DFT results

YIrIn$_{4}$ in Cmcm, orthorhombic / r2SCAN / volume-normalized absorption cross section of a small nanosphere in water (400–700 nm): 13 μm²/μm³ / volume-normalized absorption cross section of a small nanosphere in water (700–1350 nm): 4.9 μm²/μm³